ordered RuGe0.25Sn0.75 (R3) was studied in GGA-PBEsol, where its formation energy equals -0.10 eV/atom. Within GGA-PBEsol, the (10-10) surface of NiCdSn2 (P-3m1) (3.7 Å film) is found to have a work function of 4.37 eV. Within PBE+D3(BJ), ordered In0.5Ga0.5S0.75Te0.25 (Cm) is found to have a volume of 26.7 Å³/atom. Within MS2, SnZrSi2O8 (P1) (remark: doubtful: it includes the strain energy of another functional's geometry) is found to have a formation energy of -2.63 eV/atom. Within GGA-PBEsol, TiNi3As4 (P-3m1) is found to have a lattice constant a of 3.559 Å and a lattice constant c of 10.61 Å. Platinum-site aluminum (Al_Pt) (site 2 of 3) in Pt3TeSe5 (P3m1) (1 out of 12) was studied in r²SCAN+D3(BJ), where its lattice constant a equals 3.783 Å, its lattice constant c equals 15.53 Å, its mean distance from the doped site to its 6 nearest neighbours equals 2.567 Å and its change in volume per atom equals -0.185 %. Within revPBE, a (001) slab of β-tin Si (film 4.6 angstroms in thickness) is found to have a work function of 3.66 eV. Experimentally, Si (Fd-3m) has a work function of 4.85 eV (single crystal, (001) face, 2x1 reconstructed clean surface). Within PBE0@PBE, an ultrathin sheet of SnSSe (P3m1) (1L) (remark: doubtful) is found to have an electron affinity of 4.86 eV. An ultrathin sheet of ZrSeTe (P3m1) (5 layers thick) was studied in PBE+D3(BJ), where its cleavage energy equals 0.51 J/m2. ordered Ge0.5Sn0.25Si0.25O2 (Immm) was studied in rev-vdW-DF2 (remark: doubtful: it includes the strain energy of another functional's geometry), where its energy of mixing from GeSiO4 and GeSnO4 in the Cmmm structure equals 37.63 meV/atom. Fluorine-site sulfur (S_F) in fluorite-type PbF2 (1 out of 16) was studied in RPBE, where its net spin moment of the cell equals 1 μB and its largest spin moment on one atom equals 0.312 μB. A neutral vacant oxygen site (Va_O) (site 3 of 3) in barium lead titanium oxide (BaPbTi2O6) (Imm2) (30-atom cell, chemical potentials of the pure elements) was studied in MACE-MPA-0 (machine-learned potential), where its formation energy equals 4.96 eV. A (110) slab of ruthenium zinc silicide (Ru2ZnSi) (P4/mmm) (film 6.2 angstroms in thickness) was studied in WC, where its density of states within about 0.2 eV of the Fermi level equals 1.043 states/eV per atom. A (11-20) slab of ordered Cd0.5Hg0.5S0.5Te0.5 (P3m1) (film 4.4 angstroms in thickness) was studied in PW91, where its electron affinity equals 3.58 eV. Within GGA-PBE, a (110) slab of Ru-Ni compound RuNi (P4/mmm) (film 16.5 angstroms in thickness) is found to have a surface energy of 2.50 J/m2. Within GGA-PBE, the (001) surface of TiB (Pnma) (9.0 Å film) is found to have a density of states within about 0.2 eV of the Fermi level of 0.710 states/eV per atom. Within GGA-PBEsol, a neutral O vacancy (3-fold site) in M'-YTaO4 (P2/c) (24-atom cell) is found to have a largest shift of a host atom of 0.188 Å. Within GGA-PBE, calcium magnesium silicide (CaMgSi) (F-43m) is found to have a density of 2.002 g/cm³, a mean distance to the nearest neighbour of 2.920 Å, a mean distance from Mg to its 4 nearest neighbours of 2.920 Å and a mean distance from Ca to its 4 nearest neighbours of 2.920 Å. Hf3SSe2Te3 (P3m1) was studied in r²SCAN (remark: doubtful: it includes the strain energy of another functional's geometry), where its formation energy equals -1.30 eV/atom. A (11-20) slab of hexagonal La2O3 (film 5.9 angstroms in thickness) was studied in r²SCAN, where its surface energy equals 1.20 J/m2. Within HSE, ordered Mg0.25Zn0.75SiN2 (P1) is found to have a calculated band gap of 4.72 eV. A (100) slab of sodium lead oxide (Na6PbO5) (I4mm) (film 7.8 angstroms in thickness) was studied in optB88-vdW, where its electron affinity equals 3.78 eV. ordered GaSe0.5S0.5 (C2/m) was studied in HSE06@PBE, where its calculated smallest direct gap equals 1.958 eV. An ultrathin sheet of tolbachite (CuCl2) (1L) was studied in SevenNet-0+D3(BJ) (machine-learned potential), where its cleavage energy equals 0.21 J/m2. Within PET-OMat-S (machine-learned potential), ordered W0.4Mo0.6 (Fmmm) is found to have a volume of 15.9 Å³/atom. A (110) slab of Cr-Ir-Co-Pb compound CrIrCoPb (F-43m) (film 6.7 angstroms in thickness) was studied in GGA-PBE (remark: doubtful), where its net magnetic moment equals 0.65 μB/atom. An ultrathin sheet of zirconium platinum selenide (ZrPtSe4) (P2/m) (3 layers thick) was studied in PBE+D3(BJ) (remark: doubtful: the cells may differ in a second way, such as a distortion that only some of them made, so their differences needn't come from the stated change), where its ionization energy equals 5.02 eV. Within GGA-PBE, a sheet of HfNbS4 (remark: doubtful: the cell and its end members may not have kept one structure) is found to have an energy of mixing from HfS2 and NbS2 as such sheets of 51.48 meV/atom. Within PBE+D3(BJ), a sheet of tetradymite-type Bi2SeTe2 (R-3m) (3 layers) is found to have an electron affinity of 4.66 eV. manganese titanium phosphide (MnTiP2) (P-3m1) was studied in GGA-PBEsol, where its density of states within about 0.4 eV of the Fermi level equals 0.718 states/eV per atom, its spin polarisation near the Fermi level equals -13.08 % and its largest spin moment on one atom equals 2.259 μB. ordered In0.5Ga0.25Al0.25Sb0.25As0.75 (Cm) was studied in PET-OMAD-S (machine-learned potential), where its longitudinal speed of sound in a polycrystal equals 4.189 km/s, its transverse speed of sound in a polycrystal equals 2.300 km/s and its elastic Debye temperature equals 254.7 K. The (100) surface of Co2AgCu4 (C2/m) (5.3 Å film) was studied in GGA-PBE, where its calculated band gap equals 0.00 eV.